Computed values

HSE06 predicts that As on O's site in rutile TiO2 (P42/mnm) (remark: this charge state isn't settled) has an As–O nearest-neighbour bond length for charge +7 of 1.66 Å and a Δr(As) from the lattice site, q = +7 of 1.69 Å.
RPBE on rescaled r²SCAN geometries predicts that a free-standing 1.53 nm thick (111) film of Al2Sc (Fd-3m) (13 atomic layers, both faces Al-terminated and cut 1.64 Å above the next Sc layer) (remark: this method missed its lab check on elements' work functions) has a WF of 4.21 eV.
rev-vdW-DF2//r²SCAN+rVV10 predicts that the ligand transfer F* + Si(CH3)4 → CH3* + SiF(CH3)3, which hands CH3 to a top Ga atom (originally bonded to 5 F) on amorphous GaF3 (1.39 nm² cell) (remark: r2SCAN+rVV10 missed its lab check on barriers; one site of one small amorphous model) has an activation energy E_a, referenced to the adsorbed state of 0.91 eV, a saddle-point energy relative to the separated reactants of 0.44 eV and a reverse activation energy from the adsorbed products of 1.35 eV.
HSE06 gives silver in an interstitial position in FeSi-type ruthenium monosilicide an Ag–Si nearest-neighbour bond length for charge 0 of 2.18 Å and an Ag–Si nearest-neighbour bond length for charge -1 of 2.18 Å.
r2SCAN gives the (111) surface of WSi2 (I4/mmm) (C11b structure, 16.3 Å slab, relaxed in the 1×1 cell, cut between atomic planes 0.37 Å apart, with Si outermost on both sides, for the Si atom 1.30 Å below the outermost atom) a vertical shift from the bulk lattice site (positive towards the vacuum) of -0.01 Å, an in-plane displacement from the bulk position of 0.00 Å, a q_Bader of -0.09 e and a minimum Si-Si distance of 2.516 Å.
r²SCAN+rVV10 predicts that a shorted metal-ferroelectric-metal structure of Pca2_1 Hf0.5Zr0.5O2(001) with Ti-terminated TiN(111) as top and bottom electrodes (8 cation planes thick, ordered alloy, rock-salt TiN strained to fit the film, abrupt single-domain model, polarization counted from cubic fluorite, polarized from bottom to top, with one added O atom between cation planes 1 and 2 from the bottom, one per 79 Å², neutral cell, planes counted from the interface that the polarization points away from) (remark: not checked against measurements; the film became distorted at an interface) has an out-of-plane polar offset Δz(cation–anion) at cation plane 2 of 0.26 Å, an out-of-plane polar offset Δz(cation–anion) at cation plane 3 of 0.20 Å, an out-of-plane polar offset Δz(cation–anion) at cation plane 4 of 0.22 Å, an out-of-plane polar offset Δz(cation–anion) at cation plane 5 of 0.22 Å, an out-of-plane polar offset Δz(cation–anion) at cation plane 6 of 0.22 Å and an out-of-plane polar offset Δz(cation–anion) at cation plane 7 of 0.14 Å.
PW6B95-D3(BJ)//ωB97X-D3(BJ) gives the reactant complex (RC) of the protolysis Ta(OH)3Cl2(g) + H2O(g) → Ta(OH)4Cl(g) + HCl(g) (singlet spin state) (remark: not checked against measurements) a H − H(separated reactants) at 298 K of -58.0 kJ mol⁻¹.
RPBE//r²SCAN+rVV10 predicts that the reaction S-H* + WF6 → S-WF5* + HF (first ligand exchange) on zinc-blende-structure ZnS(110) with one H2S on each top Zn, two intact for every one split into SH and H (surface cell area 1.22 nm²) (remark: not checked against measurements; the reference surface relaxed to a lower form) has an adsorption energy before reaction (negative if bound) of 0.67 eV, an energy change on going from the separated reactants to the separated products of 0.51 eV, a ΔE_rxn from the separated reactants to the adsorbed products, prior to desorption of 0.50 eV and an energy cost of desorbing the gaseous product from the surface of 0.02 eV.
HSE06 + transition-state theory with r²SCAN prefactors predicts that hydrogen interstitial defect in amorphous In-Si-Zn oxide of metal composition In:Si:Zn = 3:1:2 (145-atom supercell, sample 5) (remark: a learned potential made the glass; the activation energy is too high, to judge by measurements on In-Ga-Zn oxides) has an Arrhenius E_a of defect diffusivity D, charge +1, 100–400 °C of 1.17 eV and a log10 of the diffusion pre-exponential factor D_0 in cm²/s, charge state +1, 100 to 400 °C of -1.4.
r²SCAN with a full core hole gives an O atom (neighbours Zn at 1.95 Å (which has 4 O), Zn at 1.97 Å (4 O), Zn at 1.99 Å (4 O), Zn at 2.01 Å (4 O); 2.16 Å from the defect) at an O vacancy (charge +2; the missing O was bonded to 4 Zn; nearest metals Zn at 2.1 Å, Zn at 2.4 Å, Zn at 2.5 Å, Zn at 2.5 Å and Zn at 3.0 Å) in amorphous Ga-Zn oxide (Ga:Zn = 1:5) (remark: such values missed their lab check; a learned potential made the glass) a chemical shift of the O K absorption edge onset vs. the same atom with the defect absent of 0.09 eV and a ΔE_centroid (O K-edge XAS, relative to the same atom without the defect) of -0.26 eV.
r2SCAN gives a Ga atom (neighbours O at 1.86, 1.90, 1.95 and 2.27 Å; H at 1.55 Å; nearest metal Ga at 2.86 Å; 1.55 Å from the defect) at an O vacancy holding one H (charge +1; as H on metal; the missing O was bonded to 2 Ga and 1 Zn; nearest metals Ga at 1.7 Å, Zn at 3.0 Å, Ga at 3.0 Å, Ga at 3.2 Å and Ga at 3.5 Å) in amorphous Ga-Zn oxide (Ga:Zn = 2:1) (remark: not checked against measurements; a learned potential made the glass; includes a lasting rearrangement of the glass; without the cell's charged background, about 0.2 eV higher per unit of positive charge; with the core hole its sign may differ) an initial-state Ga 1s core-level binding energy shift relative to the Ga average in the defect-free film of -0.18 eV and a defect-induced initial-state shift in the Ga 1s binding energy of the same atom of -0.23 eV.
r2SCAN gives a Zn atom (bonded to 4 O; 2.64 Å from the defect) at an O vacancy (charge +2; the missing O was bonded to 2 In and 1 Zn; nearest metals In at 2.1 Å, Zn at 2.2 Å, In at 2.3 Å, Zn at 2.6 Å and Zn at 3.2 Å) in In-Zn-O in the amorphous phase (In:Zn at. ratio 1:2) (remark: such values missed their lab check; a learned potential made the glass) a zinc-67 quadrupolar coupling C_Q of 27.9 MHz and a quadrupolar asymmetry parameter η_Q of 0.64.
r2SCAN predicts that an O atom (bonded to 1 In and 3 Zn; 2.93 Å from the defect) at an O vacancy (charge +2; the missing O was bonded to 1 In and 3 Zn; nearest metals Zn at 2.4 Å, In at 2.4 Å, Zn at 2.5 Å, Zn at 2.7 Å and Zn at 2.9 Å) in In-Zn-O in the amorphous phase (In:Zn at. ratio 1:3) (remark: such values missed their lab check; a learned potential made the glass) has a ¹⁷O quadrupolar coupling constant C_Q of -3.09 MHz and a quadrupolar asymmetry parameter η_Q of 0.35.
PBE0-D3(BJ)//ωB97X-D3(BJ) predicts that the gas-phase abstraction Ru(cod)(CO)3 + H → Ru(cyclo[CH2CH2CHCHCH2CHCHCH])(CO)3 + H2 (cod: 1,5-cyclooctadiene) (remark: the same calculation in ωB97M-V missed its lab check on transition metals' reaction enthalpies) has a heat of reaction ΔH at 298 K of -72.2 kJ mol⁻¹.
ωB97M(2) with measured sublimation enthalpies and rev-vdW-DF2's formation energy of the solid gives the reaction Ni(CH2CHCH2)Cp(g) + 5 AlH3(N(CH3)3)(g) → NiAl3(s) + AlH2Cp(g) + AlH2(CH2CHCH2)(g) + 5 N(CH3)3(g) + 11/2 H2(g) (remark: the same calculation in ωB97M-V missed its lab check) a heat of reaction at 298 K (ΔH) of 1.33 eV.
ωB97M(2) with measured sublimation enthalpies gives the reaction Rh(hfac)(CO)2(g) + 1/4 CH3OH(g) → Rh(s) + Hhfac(g) + 9/4 CO(g) (Hhfac: hexafluoroacetylacetone (enol), hfac: hexafluoroacetylacetonate) (remark: the same calculation in ωB97M-V missed its lab check) a heat of reaction at 298 K (ΔH) of 0.94 eV.
CCSD(T) with measured sublimation enthalpies and rev-vdW-DF2's formation energy of the solid predicts that the reaction 5 Ti(CH3)2Cp2(g) + 6 SiH3Cl(g) → Ti5Si3(s) + 10 CpH(g) + 3 SiH2Cl2(g) + 5 C2H4(g) + 6 H2(g) has a heat of reaction at 298 K (ΔH) of 7.26 eV.
PBEsol on HSE06 geometries predicts that a vacant silicon site adjacent to a fluorine substitutional on oxygen in zircon (ZrSiO4) (charge 0, spin 1/2, about Cs symmetry, nucleus: F with 2 Zr at 2.04 to 2.24 Å, part of the defect, 2.65 Å from the atom with the most spin) (remark: in a test radical the isotropic part was over 25% off the all-electron value) has an isotropic ¹⁹F hyperfine coupling constant of -5.13 MHz and an anisotropic ¹⁹F hyperfine constant b (A∥ = a + 2b) of 1.91 MHz.
RPBE-D3//r²SCAN+rVV10 gives SF6 adsorbed on bare rutile SnO2(110) (coverage 0.78 per nm², intact) (remark: not checked against measurements; depends on the slab's thickness) an adsorbate binding energy E_b (more negative = stronger binding) of -0.25 eV.
TASK on r²SCAN geometries predicts that GaN (P63mc) with Sn on 6.25% of the N sites (2.7×10²¹ cm⁻³) (periodic array of neutral dopants, at the undoped r2SCAN lattice, no spin-orbit coupling) (remark: not checked against measurements) has a calculated average energy above E_V of the second-lowest majority-spin defect band in the gap of 1.74 eV, a calculated E_min − E_VBM of the second-lowest majority-spin impurity band in the gap of 1.45 eV, a calculated top of the second-lowest in-gap impurity band (majority spin) vs. VBM of 3.07 eV, an occupation of the second majority-spin in-gap impurity band counted up from the lowest of 97 %, a fraction of the second-lowest majority-spin impurity band in the gap localized on Sn of 35 % and a proportion of the second-lowest in-gap impurity band localised on the neighbours of Sn (majority spin) of 24 %.
HSE06 gives terbium-doped Hf0.5Zr0.5O2 in the polar Pca2_1 phase, Tb on 6.25% of cation sites with compensating V_O on 1.56% of O sites (0 GPa, Hf15Zr15Tb2O63 quasirandom supercell, single configuration) (remark: not checked against measurements; 4f levels left out) a calculated energy band gap (counting any defect levels) of 4.95 eV.
r²SCAN+rVV10//rev-vdW-DF2 gives the reaction SiH4* + Cl* → SiH3* + HCl* on Si-terminated MnP-type RhSi(011) (axes b < a < c) precovered with 8.8 Cl per nm² (1.58 nm² surface supercell) (remark: the same calculation in rev-vdW-DF2 missed its lab check on clean surfaces' barriers; DFT didn't follow the whole path; it binds differently on the clean surface) a ΔΔE_TS (covered − clean, each vs. gas phase) of 0.52 eV.
rev-vdW-DF2 gives SiHCl3* → SiHCl2* + Cl* on Si-terminated NiSi2(111) with 8.7 Cl nm⁻² preadsorbed (1.15 nm² surface supercell) (remark: this method missed its lab check on clean surfaces' barriers; the barrier may be too high, as the path starts above the reactants' lowest state; the surface itself rearranges; the layer rearranges into a higher form than its reference, and a lower one may exist; it binds differently on the clean surface) a ΔΔE_TS (covered − clean, each vs. gas phase) of 2.42 eV.
PBEsol ΔSCF on HSE06 geometries predicts that a Si atom (bonded to 3 O at 1.59 to 1.63 Å and 1 N at 1.72 Å; 3.0 Å from the defect's centre; 0.9 Å into the amorphous Si4O5N2 from the interface) at an N vacancy (charge 0; spin moment 1 μB; 3.0 Å into the amorphous Si4O5N2 from the interface) in a stack of Si4O5N2-covered Si(001) (remark: atoms' shifts narrowly missed their lab check; one small model of the interface; the mean of any spin-split line; atoms move off their sites; the frozen core made Si's shifts 12% too large in test molecules) has a Si 2p core-level shift relative to the same atom in the defect-free structure of 0.35 eV.
r²SCAN+rVV10 predicts that the band of the in-plane vibration of H bonded to three Mo (mixed with the up-and-down vibration of H bonded to three Mo; the lower in wavenumber of 2 such; one mode per cell) at the reacting site after the step Et* → CH2=CH2* + H* (earlier: Et is adsorbed alone) on clean Mo(110) (1.1 nm² supercell) (remark: such values missed their lab check in r2SCAN+rVV10; the product may have lower forms) has a harmonic vibrational frequency of 815 cm⁻¹ and a ν̃_harm with H replaced by ²H of 578 cm⁻¹.
PBEsol on HSE06 geometries predicts that nickel in an interstitial position adjacent to a substitutional sulfur dopant in diamond cubic silicon (Fd-3m) (charge +1, spin 1/2, about C1 symmetry, nucleus: Si with 4 Si at 2.34 to 2.36 Å, 7.01 Å from the atom with the most spin) (remark: the isotropic part lacks core polarization) has an isotropic ²⁹Si hyperfine parameter A_iso of -13.0 MHz and an axial spin-dipolar term b of the ²⁹Si A-tensor (A∥ = a_iso + 2b) of -0.50 MHz.
HSE06 gives Ir on Al's site in wurtzite AlN (P63mc) (charge -1, spin 3/2, about C3v symmetry, nucleus: Al with 4 N at 1.89 Å, 5.12 Å from the atom with the most spin) (remark: the isotropic part lacks core polarization) an a_iso(²⁷Al) of 3.00 MHz and a ²⁷Al anisotropic hyperfine constant b (A∥ = a + 2b) of 0.37 MHz.
PBEsol (partly with r²SCAN force constants) + T-matrix and Boltzmann transport gives a beryllium substitutional on gallium in rhombohedral indium gallium zinc oxide (R3m) (ordered structure, charge state +1, phonon-carrier scattering neglected, defect concentration 1×10²⁰ cm⁻³, directionally averaged) (remark: the same calculation in r2SCAN missed its lab check on dopants that give free carriers; the defect's scattering is probably a little low; the real, disordered material conducts heat much less well) a phononic thermal conductivity k_ph at 200 K of 27.2 W/(m·K), a phononic thermal conductivity k_ph at 400 K of 12.8 W/(m·K) and a phononic thermal conductivity k_ph at 600 K of 8.58 W/(m·K).
LAK + Landauer transport gives interstitial carbon at the asymmetric Σ27 grain boundary (1 -4 1)/(-11 -4 5) in body-centred cubic tungsten (35.4° misorientation) (stability rank 55 (of 77 sites, from the most stable down) by ML interatomic potential, 0.78 solute atoms per nm² of area) (remark: the same calculation in r2SCAN missed its lab check on pure metals' clean boundaries; may depend on the cell's size) an added area-specific resistance vs. the undoped boundary of 0.031 fΩ m², an ASR (area-specific resistance) of 1.69 fΩ m², a R̄ (incident from (1 -4 1) grain) of 56.7 %, a R̄ (incident from (-11 -4 5) grain) of 55.0 % and an areal Landauer conductance of 0.3310 ×10¹⁵ S/m².
HSE06 predicts that a silicon substitutional on aluminum adjacent to a hafnium substitutional on aluminum in alpha-aluminum oxide (R-3c) (charge +1, spin 1/2, about C3 symmetry, nucleus: Hf with 6 O at 2.04 to 2.07 Å, part of the defect, 2.7 Å from the atom with the most spin) (remark: this charge is never the stable one) has a spin-up minus spin-down electron count in the atom's Voronoi cell of 0.118 electrons, a site-projected net spin of s character (PAW sphere) of 0.001 electrons, a p-projected spin magnetization within the atom's PAW sphere of 0.002 electrons and an integrated d spin density inside the atomic PAW sphere of 0.099 electrons.
PBEsol gives the Ta vacancy diffusing along the (10-13) twin boundary of WC-prototype TaN (remark: not checked against measurements) a migration energy along [1-210] of 2.41 eV, a migration energy along [30-3-2] of 3.49 eV, a migration barrier along the easiest direction, referenced to bulk of 0.53 eV and a migration barrier in the easiest direction minus the bulk's, plus the segregation energy of -0.78 eV.
ωB97M-V//r²SCAN+rVV10 predicts that HNMe2 adsorbed on β-Si3N4(10-10) with 4.5 NH2 and 4.5 NH per nm² (non-dissociative adsorption, θ = 0.76 nm⁻²) (remark: not checked against measurements) has an adsorbate binding energy E_b (more negative = stronger binding) of -0.60 eV.